We ran rev-vdW-DF2 on the reaction cyclo[CH(SiI3)CHCHCHCH]* → cyclo[CH(SiI2)CHCHCHCH]* + I* on Co/Si-terminated CoSi2(110) (remark: DFT didn't follow the whole path) and found that its TS I···Si distance (bond cleavage) is 2.57 Å, its abs(ν$_{imag}$) at the TS, rigid slab is 32 cm⁻¹, its net Bader charge of the adsorbate at the transition state is -1.14 e and its zero-point energy correction to the forward activation energy is -0.03 eV.